First-principles data

MgV3Ru4 (space group P4/mmm) was studied in DFT (r2SCAN), where its calculated band-gap energy equals 0.00 eV.

LiZnAcF6 (space group P312) was studied in DFT (r2SCAN), where its energy above the convex hull equals 74 meV/atom, its cohesive energy per atom equals 4.84 eV per atom, its mass density equals 5.47 g/cm^3 and its E_form (SOC) equals -3.526 eV per atom.

Within DFT (r2SCAN), δ′-NbN is found to have a 4d-projected electron count per Nb site in the occupied bands of 3.5, a Nb 4d-band center vs. EF (occupied states) of -4.10 eV, a 2p-projected electron count per N site in the occupied bands of 4.1 and a N 2p-band center vs. EF (occupied states) of -5.82 eV.

Within DFT (r2SCAN), NiIrSi (space group Pnma) is found to have an electronic density of states at the Fermi level N(EF) of 0.66 per eV per atom.

BiMnRhO6 (space group P42nm) was studied in hybrid DFT (HSE06), where its calculated band-gap energy equals 0.50 eV.

MnRhAl2 (space group P4/mmm) was studied in DFT (r2SCAN) (remark: metallic, and in good metals electrons carry most of the heat), where its Pugh's ratio B/G equals 1.38, its longitudinal speed of sound equals 6.26 km/s, its vt equals 3.80 km/s, its Debye-averaged speed of sound equals 4.20 km/s, its Debye temperature θD equals 526 K and its κ_min equals 1.4 W/m·K.

Within r²SCAN+U, RbPuBrCl3 (space group C2/m) is found to have a net magnetization of 0.83 μB/atom.

Within r²SCAN + spin-orbit coupling, Sr2ZrSnO6 (space group Fm-3m) is found to have a SOC-corrected r2SCAN band gap of 5.01 eV.

The 121Sb Mössbauer effect in PuSbO5 (space group C2/c) was studied in DFT (r2SCAN), where its signed quadrupole coupling constant (QCC) of Sb equals 7.51 mm/s and its Vzz(Sb) equals -17.1 ×10²¹ V/m².

(NO2)RhF6 (space group P2/m) was studied in r²SCAN+rVV10, where its first-neighbor distance r(N–O) equals 1.12 angstrom and its first-neighbor distance r(Rh–F) equals 1.83 angstrom.

Within DFT (r2SCAN), Ni2Zn (space group C2/m) is found to have a 3d-projected electron count per Ni site in the occupied bands of 9.0, a Ni 3d-band center vs. EF (occupied states) of -1.79 eV, a 3d-projected electron count per Zn site in the occupied bands of 10 and a Zn 3d-band center vs. EF (occupied states) of -7.31 eV.

Sr3Y2BiCu3FeO12 (space group Amm2) was studied in r²SCAN+U, where its heat of formation equals -2.32 eV per atom.

CrMnRh6 (space group P4/mmm) was studied in DFT (r2SCAN), where its bulk modulus K equals 228 GPa.

Cr3Sb(PO4)4 (space group Pm) was studied in r²SCAN+U, where its θCW equals 3.6 K.

ordered AgSn0.5Ge0.5S2 (space group Ama2) was studied in DFT (r2SCAN), where its calculated minimum direct energy gap equals 1.87 eV and its calculated energy gap including spin-orbit interaction equals 1.83 eV.

ScZrAs2 (space group I4_1/amd) was studied in DFT (r2SCAN), where its calculated band-gap energy equals 0.00 eV.

Within DFT (r2SCAN), DyNi4Au (space group F-43m) is found to have a Drude plasma energy ħΩ_p of 3.17 eV, a root mean square (RMS) electron velocity on the Fermi surface of 2.43 ×10⁵ m/s, an interconnect figure of merit ρλ of 15.4 ×10⁻¹⁶ Ω m² and a transport spin polarisation of -8 %.

Within DFT (r2SCAN), TaWSi (space group Pnma) is found to have a partial DOS of Ta 5d states at EF per eV and Ta atom of 0.69, a partial DOS of W 5d states at EF per eV and W atom of 0.72 and a partial DOS of Si 3p states at EF per eV and Si atom of 0.091.

Within DFT (r2SCAN), MgHf5Co6 (space group Immm) is found to have a site-resolved magnetic moment (Mg) of -0.06 μ_B.

Rb2PaNp2Se6 (space group C2/m) was studied in r²SCAN+rVV10, where its effective density of states for holes at T = 300 K equals 1e+21 cm^-3, its spacing between the uppermost valence band and the next one of like spin equals 0.43 eV and its energy spacing ΔE between the α- and β-spin valence-band tops equals 1.99 eV.

Ti2TaPd8 (space group C2/m) was studied in DFT (r2SCAN), where its average QTAIM atomic volume of Ti equals 9.5 Å^3, its average QTAIM atomic volume of Ta equals 13.1 Å^3 and its average QTAIM atomic volume of Pd equals 16.8 Å^3.

Within r²SCAN shifted to the HSE06 gap, BaYCuS3 (space group Cmcm) is found to have an index of refraction along a at a wavelength of 589 nm of 2.57, a refractive index n along [010] at λ = 589 nm of 2.48 and a refractive index for 589 nm light polarised parallel to the c-axis of 2.56.

Within r²SCAN shifted to the HSE06 gap, Ag2PuF6 (space group Immm) is found to have a calculated onset–gap separation (E_onset − E_gap) of 0.11 eV, an energy at which direct absorption first reaches 10 per micrometre of 3.77 eV, an α_direct at λ = 589 nm of 0.00 per μm and a photovoltaic efficiency limit of a 0.5 μm film from direct optical transitions of 7.6 %.

Within r²SCAN+U+rVV10, Mg3CrI8 (space group C2/m) is found to have a heat of formation of -1.05 eV per atom.

Sc6AlAs2Se3 (space group C2/m) was studied in DFT (r2SCAN), where its imaginary part of the interband dielectric function at 0.5 eV equals 26, its imaginary part of the interband dielectric function at 0.75 eV equals 17, its imaginary part of the interband dielectric function at 1 eV equals 18, its imaginary part of the interband dielectric function at 1.25 eV equals 15, its imaginary part of the interband dielectric function at 1.5 eV equals 13 and its imaginary part of the interband dielectric function at 2 eV equals 9.9.

VFeB3 (space group Cmcm) was studied in DFT (r2SCAN), where its mean atoms-in-molecules (AIM) charge on V equals 1.32 e, its mean atoms-in-molecules (AIM) charge on Fe equals 0.47 e and its mean atoms-in-molecules (AIM) charge on B equals -0.60 e.

Within DFT (r2SCAN), YFeAl (space group Imma) is found to have a shear elastic modulus of 54.5 GPa, a Young's modulus of elasticity of 134 GPa, a Poisson's ratio (μ) of 0.23, a mass density of 5.09 g/cm^3, a bulk modulus under hydrostatic loading of 81.6 GPa and a universal elastic anisotropy index of 0.20.

Ba4SbAsO (space group Cmcm) was studied in r²SCAN+rVV10, where its energy separation between the two highest valence bands equals 0.00 eV.

Within DFT (r2SCAN), Sc2Hf2O7 (space group C2/m) is found to have a 3d-projected electron count per Sc site in the occupied bands of 1.1, an occupied Sc 3d band centre relative to the VBM of -2.15 eV, a 5d-projected electron count per Hf site in the occupied bands of 1.8, an occupied Hf 5d band centre relative to the VBM of -2.49 eV, a 2p-projected electron count per O site in the occupied bands of 4.9 and an occupied O 2p band centre relative to the VBM of -1.70 eV.

Within DFT (r2SCAN), the 193Ir Mössbauer effect in LaMgIr (space group P-62m) is found to have an average isomer shift relative to Ir metal of 2.11 mm/s.

Within DFT (r2SCAN), Sr2HfPd3Sb4 (space group P-4m2) is found to have a modulus of the hafnium nuclear quadrupole coupling e²Qq/h of 372 MHz and a highest NQR transition frequency for Hf of 79.7 MHz.

Within DFT (r2SCAN), Sn3W(PO4)6 (space group R3) is found to have a dE_g/dP of -1.5 meV/GPa, a calculated derivative of the band gap with respect to ln V of 0.09 eV, a calculated hydrostatic deformation potential of the lowest direct gap (dE/d ln V) of -0.31 eV and a bulk modulus under hydrostatic loading of 58.0 GPa.